DFT results

Ag$_{2}$Bi$_{4}$Sr$_{3}$ (C2/m, monoclinic) / r²SCAN+rVV10 / unscreened free-electron (Drude) plasma energy 1.69 eV / minimum Drude plasma frequency over polarization directions 0.56 eV / position of the lowest plasmon resonance 10.91 eV / solar absorptance α$_{s}$ (opaque) 50 % / VLT (10 nm film) 34 % / hyperbolic bandwidth 0.05 eV